Computed values

Formula & Case & Functional & Remark & Barrier for switching out of the polar form [meV per 5-atom cell] & Reversed-to-polar switching barrier [meV per 5-atom cell] \\
\hline
single-layer α-In$_2$Se$_3$-structured Ga$_2$S$_2$Se with atomic planes S/Ga/S/Ga/Se from the bottom up & uniform P reversal, clamped lattice, polar form defined by the fourfold metal at the bottom & DFT (r2SCAN) & not checked against measurements & 65.74 & 37.71 \\